DFT results

Crystal  Functional  Remark  Thermochemical threshold Eth(0 K) [eV]
gas-phase electron-impact dissociative ionization e + RuOCl3 → RuCl3⁺ + O + 2e  B2GP-PLYP-D3(BJ)//ωB97X-D3(BJ)  not checked against measurements  13.88